DFT results

Within PBEsol, the (110) facet of Al5Ni2PtRu2 (P4/mmm) (4.3 Å thick film) is found to have a γ_surf of 2.04 J m⁻².
Within revPBE, Na6AsPSe8 (P-4) is found to have a ΔH_f of -0.77 eV atom⁻¹.
The (100) facet of SnTiO4 (I-4m2) (5.7 Å thick film) was studied in SevenNet-0 (machine-learned potential), where its γ_surf equals 0.61 J m⁻².
The (11-20) facet of NbAlN2 (R-3m) (4.3 Å thick film) was studied in PET-MAD-S 1.6 (machine-learned potential), where its γ_surf equals 2.96 J m⁻².
Within LDA, the (11-20) facet of AlGaNP (P3m1) (8.6 Å thick film) is found to have an electron affinity (EA) of 3.92 eV.
GaInS3 (R32) was studied in PBE (remark: without LO-TO splitting), where its maximum zone-center phonon frequency (no LO-TO splitting) equals 332 1/cm.
Within HSE06, a neutral Al vacancy (next to 1 As and 3 Sb) in Al2AsSb (P3m1) (36-atom cell) is found to have a M_tot per cell of 1 μ_B and a maximum local spin moment of 0.128 μ_B.
Mg3S2Se (P31m) was studied in PBEsol, where its unit cell dimension a equals 7.082 angstrom, its c-axis lattice parameter equals 6.538 angstrom, its ρ_calc equals 2.526 g/cm3, its mean nearest-neighbour (NN) spacing equals 2.462 angstrom and its avg. distance from Se to its 4 NNs equals 2.553 angstrom.
The (110) facet of AlCuCo (F-43m) (5.8 Å thick film) was studied in PBEsol (remark: doubtful), where its mean nearest-neighbour (NN) spacing equals 2.333 angstrom, its slab thickness between the outermost nuclei equals 4.560 angstrom and its smallest interatomic separation equals 2.241 angstrom.
Indium substituting for germanium in ordered Sn0.5Ge0.25Si0.25O2 (Cmmm) (1 out of 4) was studied in r2SCAN, where its substitution energy E_sub equals 1.81 eV.
Ga2PbGeTe2 (C2/m) was studied in LDA, where its density of states N(E) averaged over approximately E_F ± 0.4 eV equals 0.106 states/eV per atom.
A neutral silicon-site vacancy (site 3 of 9) in Si9C (R3m) (carbon-rich, 40 atoms/cell) was studied in SevenNet-l3i5 (machine-learned potential), where its formation energy equals 2.14 eV.